Simulation summary

harmonic transition-state theory on optB88-vdW//rev-vdW-DF2 predicts that the reaction HCHO* → HCO* + H* on Rh(111) precovered with 1.9 (Cp) per nm² (1.57 nm² cell) (remark: the same calculation in rev-vdW-DF2 missed its lab check on clean surfaces' barriers) has a log10 k_fwd (s⁻¹) at 200 °C of 12.4, a log10 k_fwd (s⁻¹) at 300 °C of 12.5, a log10 k_fwd (s⁻¹) at 400 °C of 12.6 and a log10 k_b (s⁻¹ per site, unit coverages) at 300 °C of 7.3. harmonic transition-state theory on RPBE//rev-vdW-DF2 predicts that the reaction Ru(acac)3* + O* → Ru(CH3C(O)CHC(CH2)O)(acac)2* + OH* on Ru(0001) precovered with 5.0 O per nm² (1.59 nm² cell, acac: acetylacetonate) (remark: may be too fast, as any rise to the separated fragments isn't counted) has a log10 of the forward rate coefficient in s⁻¹ per surface site at 200 °C, for unit coverages of the reactants of 1.6, a log10 of the forward rate coefficient in s⁻¹ per surface site at 300 °C, for unit coverages of the reactants of 3.6 and a log10 of the forward rate coefficient in s⁻¹ per surface site at 400 °C, for unit coverages of the reactants of 5.0. harmonic transition-state theory on r²SCAN+rVV10//rev-vdW-DF2 predicts that the fragmentation of surface-bound Al(Me-amd)Cl into AlCl and Me-amd adsorbates on the aluminum/ruthenium-terminated (110) face of RuAl (Me-amd: N,N'-dimethylacetamidinate) (remark: the same calculation in rev-vdW-DF2 missed its lab check on barriers; the slab's lower magnetic state isn't used) has a log10 k_fwd (s⁻¹) at 200 °C of 10.7, a log10 k_fwd (s⁻¹) at 300 °C of 10.8, a log10 k_fwd (s⁻¹) at 400 °C of 10.8 and a log10 k_b (s⁻¹ per site, unit coverages) at 300 °C of 12.0. harmonic transition-state theory on rev-vdW-DF2 predicts that cyclo[C(CH₂CH₃)(SiH₃)CHCHCHCH]* → EtCp* + SiH₃* on Co/Si-terminated CoSi₂(110) (remark: this method missed its lab check on barriers; a lower path, on which other bonds change too, may exist; it probably has a faster way to split) has a log10 k_fwd (s⁻¹) at 200 °C of -7.9, a log10 k_fwd (s⁻¹) at 300 °C of -4.2, a log10 k_fwd (s⁻¹) at 400 °C of -1.5, a log10 k_b (s⁻¹ per site, unit coverages) at 300 °C of -10.4 and a log10 of the reactive sticking coefficient at 300 °C of -9.5. harmonic transition-state theory on r²SCAN+rVV10//rev-vdW-DF2 predicts that the reaction Ni(CH3)Cl* + H* → NiCl* + CH4* on Al-terminated Ni2Al3(10-11) (remark: the same calculation in rev-vdW-DF2 missed its lab check on barriers; the saddle is only one stage's, and another may be higher; DFT didn't follow the whole path) has a log10 of the forward rate coefficient in s⁻¹ per surface site at 200 °C, for unit coverages of the reactants of -0.2, a log10 of the forward rate coefficient in s⁻¹ per surface site at 300 °C, for unit coverages of the reactants of 2.1, a log10 of the forward rate coefficient in s⁻¹ per surface site at 400 °C, for unit coverages of the reactants of 3.8 and a log10 k_b (s⁻¹ per site, unit coverages) at 300 °C of 2.6. harmonic transition-state theory on rev-vdW-DF2 gives the reaction MoH2(cyclo[C(CHCH3)CHCHCHCH])(EtCp)* → MoH2(EtCp)* + cyclo[C(CHCH3)CHCHCHCH]* on Mo(110) (remark: this method missed its lab check on barriers; an adsorbate's ring lies on the surface, and has nearly left its metal) a log10 k_fwd (s⁻¹) at 200 °C of 10.4, a log10 k_fwd (s⁻¹) at 300 °C of 10.9 and a log10 k_fwd (s⁻¹) at 400 °C of 11.2. harmonic transition-state theory on RPBE//rev-vdW-DF2 gives the HCHO* → HCO* + H* step on the (101) face of Al/Cu-terminated θ-CuAl₂ a log10 k_fwd (s⁻¹) at 200 °C of 3.9, a log10 k_fwd (s⁻¹) at 300 °C of 5.5, a log10 k_fwd (s⁻¹) at 400 °C of 6.7 and a log10 of the reactive sticking coefficient at 300 °C of -4.4. harmonic transition-state theory on RPBE//rev-vdW-DF2 gives the reaction Ir(acac)(CO)2* → Ir(acac)(CO)* + CO* on Ir(211) precovered with 5.5 H per nm² (1.82 nm² cell, acac: acetylacetonate) (remark: an adsorbed state may be short-lived; may be too fast, as any rise to the separated fragments isn't counted) a log10 k_fwd (s⁻¹) at 200 °C of 12.8, a log10 k_fwd (s⁻¹) at 300 °C of 12.8 and a log10 k_fwd (s⁻¹) at 400 °C of 12.7.